Simulation summary

| formula | space group | case | theory | remark | DOS near EF (about ±0.2 eV) [states/eV per atom] |
|---|---|---|---|---|---|
| Sn2Ba2Se3Te3 | P-6m2, #187 | P = 2 GPa | GGA-PBE | doubtful | 0.375 |